gas-phase reaction HfCpCl3 + Si(OCH3)(OSiH3)3 → Hf(OSi(OSiH3)3)CpCl2 + CH3Cl, second reactant: a molecular model of a methoxy group; surface modeled: silica
functional: ωB97X-D3(BJ)
new Hf–O bond length in the first product: 1.94 Å
Hf-O Mayer BO (bond formed, product 1): 0.99
Hirshfeld stockholder charge on the first product's hafnium atom: 0.64 e
C-Cl distance (new bond, second product): 1.77 Å
second-product Mayer bond order for the newly created C–Cl bond: 0.97
Hirshfeld atomic charge of C in the second reaction product: -0.08 e

wurtzite gallium nitride, gallium-site molybdenum (MoGa), net spin 0 μB at charge +3 and 1 μB at charge +2
functional: DFT-r2SCAN
remark: such values missed their lab check
ΔE_rel at q = +3, initial geometry q = +2: 0.55 eV
Huang–Rhys factor for lattice relaxation after the charge-state change +2 → +3, evaluated in charge state +3: 9.6
effective phonon energy ħΩ in charge state +3, along the +3/+2 configuration coordinate: 50 meV
ΔE_rel at q = +2, initial geometry q = +3: 0.56 eV
Huang–Rhys factor for lattice relaxation after the charge-state change +3 → +2, evaluated in charge state +2: 10
effective phonon energy ħΩ in charge state +2, along the +3/+2 configuration coordinate: 50 meV

gaseous MoCl3(OiPr), name: trichloro(isopropoxo)molybdenum
functional: ωB97M-V//ωB97X-D3(BJ)
Mo 4d AO contribution to the excess-electron MO (optimized anion): 68 %
Cl 3p AO contribution to the excess-electron MO (optimized anion): 21 %
O 2p AO contribution to the excess-electron MO (optimized anion): 5 %
fraction of the excess-electron orbital not spanned by the occupied free-atom shells at the anion equilibrium geometry: 4 %
excess-electron orbital RMS radius (optimised anion): 1.6 Å

wurtzite AlN with Zn on 16.7% of the cation sites and Ti on 16.7% of the cation sites, (0001) film at +3% biaxial strain, one quasi-random Al32Zn8Ti8N48 cell
functional: DFT-r2SCAN
remark: the same calculation in r2SCAN+rVV10 missed its lab check
kt²: 18.9 %

reaction H2* + Cl* → HCl* + H* on Ru/Si-terminated CsCl-type RuSi(110)
functional: harmonic transition-state theory on RPBE//rev-vdW-DF2
log10 of the forward rate constant in s⁻¹ at 200 °C, per site at unit coverages: 5.7
log10 of the forward rate constant in s⁻¹ at 300 °C, per site at unit coverages: 6.8
log10 of the forward rate constant in s⁻¹ at 400 °C, per site at unit coverages: 7.7
log10 of the reverse rate constant in s⁻¹ at 300 °C, per site at unit coverages: 10.6

an isolated pair of neutral Al and Re atoms, lowest electronic state found, positive if the Re end is positive
functional: scalar-relativistic r2SCAN
dipole moment with the atoms 0.25 Å apart: 2.45 D
dipole moment with the atoms 0.3 Å apart: 2.05 D
dipole moment with the atoms 0.35 Å apart: 1.69 D
dipole moment with the atoms 0.4 Å apart: 0.25 D
dipole moment with the atoms 0.45 Å apart: -1.69 D
dipole moment with the atoms 0.5 Å apart: 2.04 D

AlH2I adsorbed on the (110) facet of Al3Ta with Al as the terminating layer
functional: detailed balance with unit sticking on rev-vdW-DF2
remark: this method missed its lab check on binding energies
log10 of the desorption rate constant in s⁻¹ at 200 °C: -5.9
log10 of the desorption rate constant in s⁻¹ at 300 °C: -1.9
log10 of the desorption rate constant in s⁻¹ at 400 °C: 1.0

amorphous Al2O3 with a surface OH density of 7.2 nm⁻², N atom (in C8H25MoN4; bonded to 2 C and Mo; accepting an H bond from O) of reacted Mo(NMe2)4 (turned into C8H25MoN4 (with H from the slab, on O)), coverage 0.90 per nm²
functional: PBEsol ΔSCF on r2SCAN+rVV10 geometries
remark: not checked against measurements; one small patch, and a learned potential made the glass; the surface is metastable, as it has a lower form; other products may be lower
core-level N 1s binding-energy shift (relative to N bonded to 2 C and Mo in gaseous Mo(NMe2)4): 0.36 eV

pair of neutral Ti and Tl atoms in vacuum, lowest electronic state found, head-on collision, by centre-of-mass energy
functional: scalar-relativistic CCSD(T)
remark: not checked against measurements; lacks spin-orbit coupling, which matters here
r_min(E = 1 eV): 2.220 Å
r_min(E = 3 eV): 2.037 Å
r_min(E = 10 eV): 1.756 Å
r_min(E = 30 eV): 1.463 Å
r_min(E = 100 eV): 1.148 Å

an O vacancy near the interface of amorphous SiO2 on amorphous InGaZnO4, 2.2 Å into the amorphous InGaZnO4 from interface 1, total charge 0, reaction: the O vacancy + H2 → 2 H on its cations
functional: r2SCAN+rVV10
remark: one path at one site in one model; may include a change elsewhere in the stack; not checked against measurements
E_IS relative to neutral site + H2(g): 0.26 eV
energy of the transition state with respect to the neutral site plus free H2: 0.94 eV
ΔE_FS vs. neutral site + H2(g): 0.22 eV

gaseous Te(vinyl)Cl, name: chloro(vinyl)tellurium
functional: r2SCAN-D4//ωB97X-D3(BJ)
remark: not checked against measurements
ionisation energy (vertical): 8.07 eV
first adiabatic ionization energy: 8.05 eV
vertical first electron affinity: 0.69 eV
electron affinity E(optimized neutral) − E(optimized anion): 1.76 eV
anion VDE: 2.64 eV

Nb4N3 in I4/mmm, No. 139, nitrogen-site cobalt (CoN), the lowest of the inequivalent sites, rich limits set by the pure elements or spontaneous vacancies, ignoring other compounds
functional: DFT-r2SCAN
remark: not checked against measurements
Co impurity formation energy in the Nb-rich limit, referenced to bulk Co: 2.86 eV
Co impurity formation energy in the N-rich limit, referenced to bulk Co: 5.04 eV

bare Cu(111) vs. methylated a-SiO2 as a SiOCH model (2.8 nm⁻² Si-CH3, 1.4 nm⁻² OH), initial uptake of bis(ethylcyclopentadienyl)ruthenium after the inhibitor pivalic acid (100 Pa; a layer with a one-molecule gap in each cell wherever it stays), precursor at 10 Pa
functional: transition-state theory on r2SCAN+rVV10 (no better than guessing on published processes)
remark: this method missed its lab check on sticking probabilities; first steps on ideal surfaces, not a film's selectivity; one patch of a glass that a learned potential made; the limits are for a further step that takes 1 s or no time; the slab may have a lower form; this approach missed its lab check on selectivity; uptake on Cu(111) is rough; uptake on SiOCH may be too high
log10 uptake-rate ratio, Cu(111) over SiOCH, at 150 °C (lower bound): 10.1
upper limit of log10 of the uptake rate on Cu(111) over that on SiOCH at 150 °C: 14.1

clean GaAs(110), O atom (bonded to C, and to Ga of the surface; accepting an H bond from O) of intact adsorbed acetylacetone (enol), coverage 0.74 per nm²
functional: PBEsol ΔSCF on r2SCAN+rVV10 geometries
remark: not checked against measurements; less sure, as electrons probably drifted into a level that the hole pulls down
chemical shift ΔE_b of the O 1s photoelectron line against C-bonded O in acetylacetone vapour: 0.21 eV

pair of neutral Kr and Cd atoms in vacuum, lowest electronic state found, relative to the separate atoms
functional: scalar-relativistic CCSD(T)
remark: not checked against measurements
V(r = 1.6 Å): 19.89 eV
V(r = 1.8 Å): 10.05 eV
V(r = 2 Å): 5.283 eV
V(r = 2.2 Å): 2.887 eV
V(r = 2.4 Å): 1.624 eV
V(r = 2.6 Å): 0.925 eV

first transition state (TS1) in the aqueous reaction of F⁻ with WO2(OH)-OWO2OH (WO3 model cluster, W-O scission), 3 further explicit waters, etchant at 1 mol/L, a path on which the metal first binds the new group; at this point: W-F forms and H transfer
functional: B3LYP-D4/C-PCM
tungsten–oxygen separation along the bond to the leaving group: 1.923 Å
imaginary frequency (absolute value): 150 cm⁻¹
W-F distance (forming bond): 2.314 Å
angle between the incoming and leaving groups at the reaction center: 77 degrees

asymmetric 67° grain boundary (0 1 -3)/(-3 -2 3) in D023 Al3Zr
functional: DFT-r2SCAN
r_max of the interstitial voids (to the nearest nucleus): 2.35 Å

a-In–Ga–Zn–O with cation ratio In:Ga:Zn = 3:2:1, Ga atom (bonded to 4 O; 2.84 Å from the defect) at an O vacancy holding two H (charge 0; as two H on metals; the missing O was bonded to 2 In and 1 Zn; nearest metals In at 2.0 Å, Zn at 2.3 Å, In at 2.4 Å, Ga at 2.8 Å and Ga at 3.4 Å)
functional: LAK on r2SCAN geometries
remark: such values missed their lab check; a learned potential made the glass
gallium-71 quadrupolar coupling C_Q: -18.0 MHz

rhombohedral lanthanum aluminate in R-3c, No. 167, oxygen-site nitrogen paired with a vacant lanthanum site (NO–VLa), charge +2, C1 symmetry, local vibrational mode: the 2nd highest of 3 found about its light atoms, an asymmetric O-N-O stretch
functional: DFT-r2SCAN
remark: its lab check passed, but had no case like this; the structure may be metastable in r2SCAN; further local modes may be missing
ν_harm: 1099 cm⁻¹
localised-mode wavenumber in the harmonic approximation for ¹⁵N rather than ¹⁴N on the defect's N site: 1076 cm⁻¹

Ni(dmap)2 + H → Ni(CH3N(CH2)CH2CH(CH3)O)(dmap) + H2 abstraction channel in the gas phase, dmap: 1-dimethylamino-2-propoxide
functional: transition-state theory with Eckart tunneling on PW6B95-D3(BJ)//ωB97X-D3(BJ)
remark: not checked against measurements; spin-contaminated
log₁₀ of the rate coefficient in cm³ molecule⁻¹ s⁻¹ at 100 °C in the high-pressure limit: -13.2
log₁₀ of the rate coefficient in cm³ molecule⁻¹ s⁻¹ at 200 °C in the high-pressure limit: -12.7
log₁₀ of the rate coefficient in cm³ molecule⁻¹ s⁻¹ at 300 °C in the high-pressure limit: -12.3
log₁₀ of the rate coefficient in cm³ molecule⁻¹ s⁻¹ at 400 °C in the high-pressure limit: -12.0

4H-silicon carbide, native carbon interstitial paired with the oxygen interstitial (C_i–O_i), 4H polytype, charge +1, Cs symmetry, atom: the defect's C, with 2 C and 1 Si as neighbours
functional: DFT-r2SCAN
largest principal self-force constant with all other atoms frozen: 68.8 eV/Å²
middle eigenvalue of the on-site force-constant matrix with all other atoms held fixed: 35.6 eV/Å²
on-site force constant along the softest direction (all other atoms fixed): 4.44 eV/Å²

XeF2 adsorbate on NH2/NH-terminated β-Si3N4(0001) (6.0 NH2 nm⁻², 6.0 NH nm⁻²), coverage 0.67 per nm², reacted: split into Xe (unbound), F (unbound) and F (on Si), 2 Xe-F bonds opened
functional: rev-vdW-DF2//r2SCAN+rVV10
remark: not checked against measurements
adsorption energy of the reacted state relative to the gas-phase molecule (negative if exothermic): -2.76 eV

surface step CH3CH(CH3)NCHCNC(CH2)CH3* + O* → CH3CH(CH3)NCHCNC(CH2)CH2* + OH* on the (111) face of nickel
functional: RPBE//rev-vdW-DF2
remark: the barrier may be too low, as DFT didn't follow the whole path
barrier height from the separately adsorbed reactants: 1.32 eV

elementary step H2O(ads) + I(ads) → HI(ads) + OH(ads) on tetragonal MoSi2(112) with Si termination
functional: RPBE//rev-vdW-DF2
barrier height from the separately adsorbed reactants: 0.52 eV

NH3* + F* -> NH2* + HF* step on the Al-terminated Al3Ti(110) slab
functional: harmonic transition-state theory on optB88-vdW//rev-vdW-DF2
remark: the same calculation in rev-vdW-DF2 missed its lab check on barriers
log10 of the reverse rate constant in s⁻¹ at 300 °C, per site at unit coverages: 7.9

anatase TiO2 with 1 Pb for Ti and 1 O vacancy in 8 formula units, lowest arrangement found, stress-free, space group Cm
functional: r2SCAN+rVV10
remark: not checked against measurements; the anatase cell is partly reconstructed
fraction of O character at the top of the valence band: 0.69
fraction of Pb character at the top of the valence band: 0.24
fraction of Ti character at the top of the valence band: 0.07
proportion of the conduction band edge derived from titanium states: 0.97

tungsten disilicide (WSi2) in I4/mmm, No. 139, substitutional Ga on the Si site at a stacking fault on the (110) plane, with a shift of 1/4[1-11]
functional: DFT-r2SCAN
Bader charge of Ga at the site nearest the fault plane: 0.16 e
nearest-neighbour distance of Ga at the site closest to the fault plane: 2.58 Å
Bader charge on Ga in the bulk-like region far from the fault: 0.16 e
shortest bond length of Ga in the bulk-like region away from the fault: 2.58 Å
relaxation volume far from the fault: 2.5 Å3

the reaction AlH(CH3)2Cl* + RhCl2* → Al(CH3)2Cl* + RhHCl2* on Al/Rh-terminated RhAl(110)
functional: harmonic transition-state theory on optB88-vdW//rev-vdW-DF2
remark: the same calculation in rev-vdW-DF2 missed its lab check on barriers; a bond is so stretched that an adsorbate may be little more than its pieces; close to its periodic image, so may depend on the cell's size; only an estimate, as no saddle converged; further bonds break past the saddle
log10 of the forward rate constant in s⁻¹ at 200 °C, per site at unit coverages: 5.6
log10 of the forward rate constant in s⁻¹ at 300 °C, per site at unit coverages: 6.9
log10 of the forward rate constant in s⁻¹ at 400 °C, per site at unit coverages: 7.8

monoclinic hafnium oxide, hafnium-site vanadium, net spin 2 μB at charge -1 and 3 μB at charge -2
functional: DD-r2SCAN
remark: such values missed their lab check
ΔE_rel at q = -1, initial geometry q = -2: 1.12 eV
Huang–Rhys factor for lattice relaxation after the charge-state change -2 → -1, evaluated in charge state -1: 23
effective phonon energy ħΩ in charge state -1, along the -1/-2 configuration coordinate: 42 meV
ΔE_rel at q = -2, initial geometry q = -1: 1.17 eV
Huang–Rhys factor for lattice relaxation after the charge-state change -1 → -2, evaluated in charge state -2: 26
effective phonon energy ħΩ in charge state -2, along the -1/-2 configuration coordinate: 39 meV

atomic O adsorbed on bare tetragonal SrTiO3(001), SrO-ended, coverage 0.83 per nm²
functional: ωB97M-V//r2SCAN+rVV10
remark: not checked against measurements; the real surface's reconstruction is left out
E_ads (negative for stable adsorption): -2.90 eV
adsorption energy relative to ½ O2: -0.22 eV

bare W(110), reaction HfCp2Cl2 → Hf(C5H5)2Cl* + Cl* (HfCp2Cl2 = dichlorobis(cyclopentadienyl)hafnium) at a full inhibitor layer of acetylacetone (enol) (bound by Hacac → C5H7O2* + ½ H2; 2.7 per nm²), 1.48 nm² cell
functional: r2SCAN+rVV10
remark: not checked against measurements; a product has no bond to the surface, and might desorb; other bonds change too; the inhibitors move aside, over an unknown barrier
reaction energy to the adsorbed products, relative to the separated reactants: -0.14 eV

a-In–Ga–Zn–O with cation ratio In:Ga:Zn = 1:3:6, H atom (of a hydroxyl; nearest O at 1.002 and 1.73 Å; its O has Zn at 2.03 Å (which has 4 O), Zn at 2.11 Å (5 O), In at 2.28 Å (5 O)) at interstitial H (charge +1; as a hydroxyl; nearest metals Zn at 2.4 Å, Zn at 2.5 Å, Zn at 2.7 Å, Ga at 2.9 Å and In at 2.9 Å)
functional: LAK on r2SCAN geometries
remark: such values missed their lab check, which had only other elements; a learned potential made the glass
²H C_Q: 0.191 MHz
quadrupole asymmetry parameter η: 0.05